[r2SCAN] an O vacancy near the interface of SiO2 on the polar faces of Al0.25Ga0.75N, 1.8 Å into the amorphous SiO2 from interface 2, the N face, (000-1), of Al0.25Ga0.75N against SiO2, at a site bonded to 1 Ga + 1 Si (remark: one site in one model; shallow levels aren't counted; the defect moves or rebonds away from this site): equilibrium charge state with EF = E_VBM of Al₀.₂₅Ga₀.₇₅N = 2 e, q (EF at Al₀.₂₅Ga₀.₇₅N CBM) = 0.00 e